Simulation summary

Calculations on the gas-phase reaction HN(CH3)2 + Si(OH)3(Si(OH)3) → SiH(OH)3 + Si(OH)3(N(CH3)2) (second reactant: a molecular model of an oxygen vacancy, which is an Si-Si bond; surface modeled: silica) with r2SCAN-D4//ωB97X-D3(BJ) (remark: not checked against measurements) yield a TS enthalpy at 298 K relative to separated reactants (singlet pathway, step 2 of 2) of 6.6 kJ mol⁻¹.

Calculations on the gas-phase oxygen transfer RhCl(CO)2 + N2O → RhOCl(CO)2 + N2 with PBE0-D3(BJ)//ωB97X-D3(BJ) (remark: the same calculation in ωB97M-V missed its lab check on activation energies; part of the path wasn't followed, so the barrier may be higher) yield a transition-state enthalpy at 298 K (relative to the separated reactants, triplet path) of 184.9 kJ/mol.

Calculations on the metathesis reaction MoF6 + Al(CH3)2Cl → MoClF5 + Al(CH3)2F in the gas phase with ωB97M-V//ωB97X-D3(BJ) (remark: not checked against measurements) yield a TS enthalpy at 298 K relative to separated reactants (singlet pathway, step 2 of 2) of 14.3 kJ mol⁻¹.

With PW6B95-D3(BJ)//ωB97X-D3(BJ), we obtain for the gas-phase reaction of CpNi(η³-C3H5) with AlH3 to give CpNiH and AlH2(CH2CHCH2) (remark: not checked against measurements; spin-contaminated) a TS enthalpy at 298 K relative to separated reactants (singlet pathway, step 1 of 2) of -12.2 kJ mol⁻¹.

With PBE0-D3(BJ)//ωB97X-D3(BJ), we obtain for the metathesis reaction Ir(CH2CHCH2)(CO)3 + Si2H6 → IrH(CO)3 + CH2CHCH2SiH2SiH3 in the gas phase (remark: not checked against measurements; part of the path wasn't followed, so the barrier may be higher; one step's saddle wasn't found in DFT) a TS enthalpy at 298 K relative to separated reactants (singlet pathway, step 2 of 2) of 86.3 kJ mol⁻¹.

Calculations on the formation of RuH(dmbd)(CH3)(CO)2 by gas-phase oxidative addition of CH4 to Ru(dmbd)(CO)2 (dmbd: 2,3-dimethylbutadiene) with r2SCAN-D4//ωB97X-D3(BJ) (remark: the same calculation in ωB97M-V missed its lab check on activation energies) yield a TS enthalpy at 298 K relative to separated reactants (singlet pathway, step 2 of 2) of 55.7 kJ mol⁻¹.

Calculations on the gas-phase ligand exchange MoH2Cp2 + AlH3 → MoH3Cp + AlH2Cp with r2SCAN-D4//ωB97X-D3(BJ) (remark: not checked against measurements) yield a TS enthalpy at 298 K relative to separated reactants (singlet pathway, step 1 of 2) of 61.7 kJ mol⁻¹.

Calculations on the gas-phase ligand exchange MoO2Br2 + BCl3 → MoO2BrCl + BBrCl2 with CCSD(T)//ωB97X-D3(BJ) (remark: not checked against measurements; its basis overbinds saddles with such heavy atoms, so the barrier is probably too low) yield a TS enthalpy at 298 K relative to separated reactants (singlet pathway, step 2 of 2) of 43.8 kJ mol⁻¹.

With ωB97M-V//ωB97X-D3(BJ), we obtain for the gas-phase addition of BH3 to VOCl3 to form VH(BH2O)Cl3 (remark: not checked against measurements; one step's saddle wasn't found in DFT) a TS enthalpy at 298 K relative to separated reactants (singlet pathway, step 2 of 2) of -5.6 kJ mol⁻¹.

With r2SCAN-D4//ωB97X-D3(BJ), we obtain for the gas-phase reaction IrF6 + HI → IrF5I + HF (remark: the same calculation in ωB97M-V missed its lab check on activation energies; strong spin-orbit coupling is left out) a transition-state enthalpy at 298 K (relative to the separated reactants, quartet path, step 1 of 2) of 27.5 kJ/mol.

Calculations on the metathesis reaction WCl6 + AlH3 → WHCl5 + AlH2Cl in the gas phase with CCSD(T)//ωB97X-D3(BJ) (remark: not checked against measurements; part of the path wasn't followed, so the barrier may be higher; its basis overbinds saddles with such heavy atoms, so the barrier is probably too low) yield an enthalpy of activation at 298 K measured from the separated reactants along the singlet path of 12.6 kJ mol⁻¹.

Calculations on the gas-phase reaction HN(CH3)2 + Si(OCH3)(OSiH3)3 → CH3OH + Si(OSiH3)3(N(CH3)2) (second reactant: a molecular model of a methoxy group; surface modeled: silica) with PW6B95-D3(BJ)//ωB97X-D3(BJ) (remark: not checked against measurements) yield a TS enthalpy at 298 K relative to separated reactants (singlet pathway, step 1 of 2) of 80.0 kJ mol⁻¹.

With r2SCAN-D4//ωB97X-D3(BJ), we obtain for the gas-phase ligand exchange Ni(acac)2 + AlH3 → NiH(acac) + AlH2(acac) (acac: acetylacetonate) (remark: not checked against measurements; a ground state's spin is unsure) an enthalpy of the activated complex at 298 K relative to the separated-reactant asymptote (triplet route, elementary step 2 of 2) of -161.6 kJ mol⁻¹.

Calculations on the gas-phase silylation Rh(C2H4)2(acac) + SiH4 → Rh(C2H4)2(SiH3) + Hacac (Hacac: acetylacetone (enol), acac: acetylacetonate) with PBE0-D3(BJ)//ωB97X-D3(BJ) (remark: not checked against measurements) yield a TS enthalpy at 298 K relative to separated reactants (singlet pathway, step 2 of 2) of 91.0 kJ mol⁻¹.

With r2SCAN-D4//ωB97X-D3(BJ), we obtain for the gas-phase protolysis Ru(EtCp)(dmpd) + HI → Ru(EtCp)I + Hdmpd (Hdmpd: 2,4-dimethyl-1,3-pentadiene, dmpd: 2,4-dimethylpentadienyl) (remark: the same calculation in ωB97M-V missed its lab check on activation energies; a far lower saddle may exist) a TS enthalpy at 298 K relative to separated reactants (singlet pathway, step 1 of 2) of -20.5 kJ mol⁻¹.

Calculations on the formation of RhH2(CH2CHCH2)(CO)2 from Rh(CH2CHCH2)(CO)2 and H2 by gas-phase oxidative addition with r2SCAN-D4//ωB97X-D3(BJ) (remark: the same calculation in ωB97M-V missed its lab check on activation energies) yield a TS enthalpy at 298 K relative to separated reactants (singlet pathway, step 1 of 2) of 33.8 kJ mol⁻¹.

Calculations on the gas-phase protolysis Mo(CH2CHCH2)Cp(CO)2 + HCl → MoCpCl(CO)2 + CH3CHCH2 with r2SCAN-D4//ωB97X-D3(BJ) (remark: the same calculation in ωB97M-V missed its lab check on activation energies) yield a TS enthalpy at 298 K relative to separated reactants (singlet pathway, step 2 of 2) of 89.5 kJ mol⁻¹.

Calculations on the gas-phase reaction SiCl(CH3)3 + Si(CH3)(OSiH3)3 → Si(CH3)4 + SiCl(OSiH3)3 (second reactant: a molecular model of a methyl; surface modeled: a low-k organosilicate) with PBE0-D3(BJ)//ωB97X-D3(BJ) (remark: not checked against measurements; another of the model's groups binds in the highest saddle, which may lie too low) yield a TS enthalpy at 298 K relative to separated reactants (singlet pathway, step 2 of 2) of 211.9 kJ mol⁻¹.

With PBE0-D3(BJ)//ωB97X-D3(BJ), we obtain for the metathesis reaction MoO2F2 + AlH3 → MoH(O)2F + AlH2F in the gas phase (remark: not checked against measurements) a TS enthalpy at 298 K relative to separated reactants (singlet pathway, step 2 of 2) of -94.2 kJ mol⁻¹.

With PBE0-D3(BJ)//ωB97X-D3(BJ), we obtain for the gas-phase ligand exchange Ir(EtCp)(chd) + Al(CH3)3 → Ir(CH3)(chd) + Al(EtCp)(CH3)2 (chd: 1,3-cyclohexadiene) (remark: not checked against measurements) a TS enthalpy at 298 K relative to separated reactants (singlet pathway, step 2 of 2) of 76.4 kJ mol⁻¹.

With PW6B95-D3(BJ)//ωB97X-D3(BJ), we obtain for the gas-phase silylation reaction IrCl3 + SiH4 → Ir(SiH3)Cl2 + HCl (remark: not checked against measurements; strong spin-orbit coupling is left out) an enthalpy of the activated complex at 298 K relative to the separated-reactant asymptote (triplet route, elementary step 1 of 2) of -89.7 kJ mol⁻¹.

With r2SCAN-D4//ωB97X-D3(BJ), we obtain for the gas-phase ligand exchange Ru(dmpd)2 + AlH3 → RuH(dmpd) + AlH2(dmpd) (dmpd: 2,4-dimethylpentadienyl) (remark: not checked against measurements; one step's saddle wasn't found in DFT) a TS enthalpy at 298 K relative to separated reactants (singlet pathway, step 1 of 2) of 11.4 kJ mol⁻¹.

With PW6B95-D3(BJ)//ωB97X-D3(BJ), we obtain for the formation of NiH(SiH3)(PF3)3 from Ni(PF3)3 and SiH4 by gas-phase oxidative addition (remark: the same calculation in ωB97M-V missed its lab check on activation energies; part of the path wasn't followed, so the barrier may be higher) a transition-state enthalpy at 298 K (relative to the separated reactants, triplet path) of 169.2 kJ/mol.

Calculations on the gas-phase silylation reaction NbF5 + Si2H6 → Nb(SiH3)F4 + SiH3F with CCSD(T)//ωB97X-D3(BJ) (remark: not checked against measurements; part of the path wasn't followed, so the barrier may be higher; its basis overbinds saddles with such heavy atoms, so the barrier is probably too low) yield an enthalpy of activation at 298 K measured from the separated reactants along the singlet path of 93.8 kJ mol⁻¹.

With r2SCAN-D4//ωB97X-D3(BJ), we obtain for the gas-phase reaction Ru(C2H5)Cp(CO)2 + SiCl(OSiH3)3 → RuCpCl(CO)2 + Si(OSiH3)3(CH2CH3) (second reactant: a molecular model of a chloride; surface modeled: silica) (remark: not checked against measurements) a TS enthalpy at 298 K relative to separated reactants (singlet pathway, step 1 of 2) of 165.2 kJ mol⁻¹.

Calculations on the gas-phase silylation reaction SiH3N(CH3)2 + SiHCl3 → SiH3SiCl3 + HN(CH3)2 with PW6B95-D3(BJ)//ωB97X-D3(BJ) (remark: not checked against measurements; DFT didn't confirm the whole path) yield a TS enthalpy at 298 K relative to separated reactants (singlet pathway, step 1 of 2) of 110.4 kJ mol⁻¹.

With r2SCAN-D4//ωB97X-D3(BJ), we obtain for the gas-phase ligand exchange Rh(CH2CHCHCH2)Cp + Al(CH3)3 → Rh(CH2CHCHCH2)(CH3) + Al(CH3)2Cp (remark: not checked against measurements) a TS enthalpy at 298 K relative to separated reactants (singlet pathway, step 1 of 2) of 52.0 kJ mol⁻¹.

Calculations on the gas-phase oxygen transfer CoCp(CO) + N2O → CoOCp(CO) + N2 with PBE0-D3(BJ)//ωB97X-D3(BJ) (remark: the same calculation in ωB97M-V missed its lab check on activation energies; part of the path wasn't followed, so the barrier may be higher) yield an enthalpy of the activated complex at 298 K relative to the separated-reactant asymptote (triplet route, elementary step 2 of 2) of 56.6 kJ mol⁻¹.

With PBE0-D3(BJ)//ωB97X-D3(BJ), we obtain for the gas-phase reaction RhCl(PF3)2 + N2H4 → Rh(NH2NH)(PF3)2 + HCl (remark: the same calculation in ωB97M-V missed its lab check on activation energies) a TS enthalpy at 298 K relative to separated reactants (singlet pathway, step 1 of 2) of -59.4 kJ mol⁻¹.

Calculations on the metathesis reaction Pt(CH2CHCH2)2 + SiH2Cl2 → Pt(CH2CHCH2)Cl + SiH2ClCH2CHCH2 in the gas phase with PW6B95-D3(BJ)//ωB97X-D3(BJ) (remark: not checked against measurements) yield a TS enthalpy at 298 K relative to separated reactants (singlet pathway, step 1 of 2) of 71.5 kJ mol⁻¹.

Calculations on the formation of CoH(CH2CHCH2)(SiH3)(CO)2 from Co(CH2CHCH2)(CO)2 and SiH4 by gas-phase oxidative addition with PBE0-D3(BJ)//ωB97X-D3(BJ) (remark: the same calculation in ωB97M-V missed its lab check on activation energies; part of the path wasn't followed, so the barrier may be higher) yield an enthalpy of activation at 298 K measured from the separated reactants along the singlet path of -14.1 kJ mol⁻¹.

With ωB97M-V//ωB97X-D3(BJ), we obtain for the metathesis reaction TiI4 + TiCl4 → TiClI3 + TiCl3I in the gas phase (remark: not checked against measurements) a TS enthalpy at 298 K relative to separated reactants (singlet pathway, step 1 of 2) of 17.0 kJ mol⁻¹.